DFT results

MnCo₃Pt₁₂ (space group P4/mmm, tetragonal) was studied in DFT (r2SCAN), where its distance to the convex hull equals 3 meV per atom.